At the r²SCAN level, orthorhombic Au2Cd [Immm] (remark: doubtful: two programs disagree under PBEsol) shows a ρ of 15.25 g/cm^3 and an average nearest-neighbour interatomic distance of 2.931 angstrom. At the vdW-DF-cx level, monoclinic CsRb3AuICl2 [Pm] (remark: doubtful) shows a hole effective mass mh* harmonically averaged over directions of 1.892 m0. At the GGA-PBEsol level, hexagonal V2InC [P63/mmc] shows a phonon-limited basal-plane resistivity at 300 K of 18.82 μΩ·cm, a phonon-limited electrical resistivity ρc at 300 K of 27.74 μΩ·cm, a dimensionless electron–phonon coupling λel-ph of 0.266 and an electronic mean free path ℓ at 300 K of 6.562 nm. According to HSE06+BSE, wolframite-type ScTaO4 [P2/c] (-0.75% isotropic strain within the (010) plane) has a binding energy of the first direct exciton of 0.645 eV, an excitation energy of the lowest-lying bright excitonic state of 5.343 eV and a n at 589 nm including e–h interaction of 2.259.